When amorphous HfO2 bearing 6.7 OH per nm², with adsorbed N2 (0.84 intact molecules per nm²) is calculated with r2SCAN+rVV10 (remark: one small patch, and a learned potential made the glass), the closest bonding distance of adsorbate N to surface Hf is 2.72 Å and the largest-magnitude change in N-N bond length on adsorption (signed) is 0.000 Å.

We ran rev-vdW-DF2 on the NHNH adsorbate on the Hf/N-terminated HfN(100) facet (remark: the program warned about an electronic state) and found that its shortest interfacial N–Hf bond, adsorbate N to surface Hf is 2.14 Å, its N-H bond length of the adsorbed species is 1.02 Å and its intramolecular N–N bond length of the adsorbed species is 1.40 Å.